Calculated properties

monoclinic Tl2TiCl2Br4 (#12) by r2SCAN+rVV10+SOC (remark: doubtful) => hole effective mass (harmonic mean over directions) 1.745 m0
BaAs2Te2Se6 (P-1) by PBEsol => hole effective mass (harmonic mean over directions) 0.377 m0, arithmetic mean of the Voigt and Reuss shear moduli 8.36 GPa, Young's modulus E in the Hill approximation 22.18 GPa, ν_VRH 0.327, aggregate compressional wave velocity VP 2.492 km s⁻¹
monoclinic Ca2MnBr6 (#12), 2D sheet, 2L by HSE06 (remark: doubtful) => hole effective mass (harmonic mean over directions) 0.931 m0
monoclinic CaAlSiN3 (#4) by TASK => hole effective mass (harmonic mean over directions) 1.700 m0
trigonal SrCuO6I (#149) by PBEsol (remark: doubtful) => hole effective mass (harmonic mean over directions) 3.802 m0
triclinic Ca3MgNb2N6 (#1) by HSE06 => hole effective mass (harmonic mean over directions) 0.683 m0
monoclinic W3Se5S (#8) by GFN1-xTB (tight binding) (remark: doubtful: it relaxed to a cell whose proportions differ from the given one's by over 8%) => hole effective mass (harmonic mean over directions) 0.702 m0, arithmetic mean of the Voigt and Reuss shear moduli 39.67 GPa, Young's modulus E in the Hill approximation 96.22 GPa, ω_max(Γ) of the simulation cell 387.1 cm⁻¹, ΔE_mix vs. R3m WS2 and R3m WSe2 -10.14 meV per atom, ν_VRH 0.213
monoclinic GaScInN3 (#9) by PBEsol (remark: doubtful: it relaxed to a cell whose proportions differ from the given one's by over 8%) => hole effective mass (harmonic mean over directions) 2.681 m0, ΔE_mix vs. Imm2 GaIn2N3 and Imm2 GaSc2N3 -2.885 meV per atom
monoclinic Cu2Ga2TeS3 (#5) by TASK => hole effective mass (harmonic mean over directions) 0.434 m0
orthorhombic Ba2CaS3 (#71) by PBEsol => hole effective mass (harmonic mean over directions) 0.551 m0, arithmetic mean of the Voigt and Reuss shear moduli 28.49 GPa, Young's modulus E in the Hill approximation 71.67 GPa, ν_VRH 0.258, aggregate compressional wave velocity VP 4.690 km s⁻¹
SnWMoS6 (Cm), sheet, 1 layer by r2SCAN+D3(BJ) (remark: doubtful) => hole effective mass (harmonic mean over directions) 0.493 m0
orthorhombic CaSn2O3 (#62) by r2SCAN+D3(BJ) => hole effective mass (harmonic mean over directions) 1.064 m0
CsRbScAgF6 (R3) by LDA (remark: doubtful) => hole effective mass (harmonic mean over directions) 2.258 m0
GaAl2B2As5 (R3m) by PBEsol (remark: doubtful: the gap is so narrow that the bands may be inverted) => hole effective mass (harmonic mean over directions) 0.203 m0
monoclinic Mg2NiBr6 (#12), 2D sheet, 2L by HSE03 => hole effective mass (harmonic mean over directions) 0.793 m0, maximum spin magnetic moment on a single atom 1.643 Bohr magnetons
cubic Ca3MgF8 (#221) by HSE06 => hole effective mass (harmonic mean over directions) 1.990 m0
Y2VAsO8 (I-4m2) by r2SCAN (remark: doubtful) => hole effective mass (harmonic mean over directions) 3.796 m0
triclinic Ag4Zn4AlGa3Te12 (#1) by HSE06 (remark: doubtful) => hole effective mass (harmonic mean over directions) 0.606 m0
MgHg2Zn2Se5 (I-4m2) by MS-B86bl => hole effective mass (harmonic mean over directions) 0.185 m0
tetragonal SnHg3S4 (#121) by optB88-vdW => hole effective mass (harmonic mean over directions) 0.926 m0
CsRbAu2S4 (P4/m) by PBEsol (remark: doubtful) => hole effective mass (harmonic mean over directions) 0.783 m0
rhombohedral ZnTe (#166), 2D sheet, 2L by rVV10 => hole effective mass (harmonic mean over directions) 0.206 m0
monoclinic Hf5SSe9 (#8) by r2SCAN+D3(BJ) => hole effective mass (harmonic mean over directions) 0.564 m0
monoclinic Sb2SeTe2 (#12), 2D sheet, 2L by rev-vdW-DF2 (remark: doubtful: the gap is so narrow that the bands may be inverted) => hole effective mass (harmonic mean over directions) 0.219 m0
RbLiMoO4 (P63) by r2SCAN (remark: doubtful) => hole effective mass (harmonic mean over directions) 5.269 m0
monoclinic Si3GeC6 (#8) by GFN1-xTB (tight binding) => hole effective mass (harmonic mean over directions) 0.628 m0, ΔE_mix vs. Cm Si2C3 and Cm Ge2C3 -52.42 meV per atom
monoclinic ScAgF4 (#14) by r2SCAN+D3(BJ) => hole effective mass (harmonic mean over directions) 3.068 m0
monoclinic RbBr2Cl (#8) by PBEsol (remark: doubtful) => hole effective mass (harmonic mean over directions) 2.169 m0
tetragonal MgBeSi2P4 (#82) by SCAN => hole effective mass (harmonic mean over directions) 0.405 m0
monoclinic ZrTi2Pd3GeSi2 (#8) by PBEsol => hole effective mass (harmonic mean over directions) 0.795 m0, median of the energy distribution of optical transitions 2.525 eV, ΔE_mix vs. Imm2 Ti3Pd3GeSi2 and Imm2 Zr3Pd3GeSi2 10.88 meV per atom
N2S3Cl2 (P21), sheet, 2 layers by r2SCAN+D4 => hole effective mass (harmonic mean over directions) 1.924 m0
triclinic SrAu2SnSe3S (#1) by PBEsol => hole effective mass (harmonic mean over directions) 0.516 m0